With r²SCAN, we obtain for tetragonal TiSn2 in I4/mcm a mean density of states in a window of roughly ±0.2 eV centred on E_F of 0.489 states/eV per atom.

With BEEF-vdW, we obtain for triclinic Mo8NbW in P-1 a mean density of states in a window of roughly ±0.2 eV centred on E_F of 0.561 states/eV per atom.

Calculations on cubic VRuRhZn in F-43m with GGA-PBEsol yield a mean density of states in a window of roughly ±0.2 eV centred on E_F of 0.242 states/eV per atom, a ⟨v_F⟩ of 3.223 10⁵ m/s, a Hill-averaged shear modulus G_H of 100.5 GPa, a Young's modulus (Voigt–Reuss–Hill average) of 265.7 GPa, an elastic constant C11 of 363.2 GPa and an elastic constant C12 of 190.4 GPa.

With r²SCAN, we obtain for rhombohedral In2Al3As3Bi2 in R3m a mean density of states in a window of roughly ±0.2 eV centred on E_F of 0.083 states/eV per atom.